DFT results

According to DFT (PBEsol), arsenic-site tellurium in AsIn (charge state +1) (remark: the host's gap nearly or wholly closes in this functional) has a Te–In stretching force constant for the 4 nearest In neighbors of 3.3 eV/Å².